Computed values

Calculations on Zr3MoIr2 (Cmmm) (on the lattice of Ti3MoIr2) with r2SCAN (remark: without LO-TO splitting) yield a maximum zone-center phonon frequency (no LO-TO splitting) of 305 cm-1. Calculations on Mg$_{2}$RuGa$_{3}$ (R$\bar{3}$m) (ε$_{biax}$ = -3% in the (0001) plane, all other strains zero) with r2SCAN (remark: without LO-TO splitting) yield a maximum zone-center phonon frequency (no LO-TO splitting) of 351 cm-1. Calculations on BaCo$_{2}$Sb$_{2}$ (I4/mmm) (at the lattice parameters of BaRh$_{2}$Sb$_{2}$) with PBEsol (remark: without LO-TO splitting) yield a maximum zone-center phonon frequency (no LO-TO splitting) of 233 cm-1. With PET-OMat-S (machine-learned potential), we obtain for RbCuSe (P6$_{3}$/mmc) (remark: without LO-TO splitting) a maximum zone-center phonon frequency (no LO-TO splitting) of 166 cm-1. Calculations on LiCo$_{2}$Si (Fm$\bar{3}$m) with HSE06 (remark: without LO-TO splitting) yield a maximum zone-center phonon frequency (no LO-TO splitting) of 565 cm-1. Calculations on K$_{2}$LiSb (R3m) with PBEsol (remark: without LO-TO splitting) yield a maximum zone-center phonon frequency (no LO-TO splitting) of 263 cm-1. With HSE06, we obtain for Ca2LaSc (P4mm) (remark: without LO-TO splitting) a maximum zone-center phonon frequency (no LO-TO splitting) of 186 cm-1. With PET-OMat-S (machine-learned potential), we obtain for Sr$_{2}$Sn (Fm$\bar{3}$m) (remark: without LO-TO splitting) a maximum zone-center phonon frequency (no LO-TO splitting) of 109 cm-1. Calculations on Ir$_{2}$CoNi (I$\bar{4}$m2) with PET-OMat-S (machine-learned potential) (remark: without LO-TO splitting) yield a maximum zone-center phonon frequency (no LO-TO splitting) of 234 cm-1. With r2SCAN, we obtain for K$_{2}$HgSnSe$_{4}$ (I$\bar{4}$2m) (pressure: 2 GPa) (remark: without LO-TO splitting) a maximum zone-center phonon frequency (no LO-TO splitting) of 244 cm-1. Calculations on Au$_{2}$BrI (P$\bar{4}$2$_{1}$m) (pressure: 1 GPa) with rVV10 (remark: without LO-TO splitting) yield a maximum zone-center phonon frequency (no LO-TO splitting) of 217 cm-1. Calculations on GaAl3As4 (P-43m) with PBEsol (remark: without LO-TO splitting) yield a maximum zone-center phonon frequency (no LO-TO splitting) of 372 cm-1.